Computed values

- Te₅Se (100) surface (space group C2), 17.5-Å-thick slab: LDA ionization potential (IP) 5.09 eV
- ordered In₀.₅Al₀.₅As₀.₅Sb₀.₅ (112̄0) surface (space group R3m), 8.7-Å-thick slab: r²SCAN ionization potential (IP) 5.16 eV
- ordered PbTe₀.₅S₀.₅ (112̄0) surface (space group R3̄m), 8.7-Å-thick slab: PBEsol ionization potential (IP) 4.74 eV
- WSSe, V(S)⁰ (site 2 of 3) in a sheet, 27-atom simulation cell: PW91 (remark: doubtful) ionization potential (IP) 5.57 eV
- Mo₃S₅Se (space group Cm), 2D sheet, layer count 1: PBE+D3(BJ) (remark: doubtful) ionization potential (IP) 5.91 eV
- K₂PtC₂ (112̄0) surface (space group P3̄m1), 10.2-Å-thick slab: TPSS ionization potential (IP) 2.12 eV
- GeAsSe (space group Pnna), 2D sheet, 3 ML: HSE06+D3(BJ) ionization potential (IP) 6.09 eV
- α-cristobalite germanium dioxide (001) surface, 10.8-Å-thick slab: r²SCAN ionization potential (IP) 8.35 eV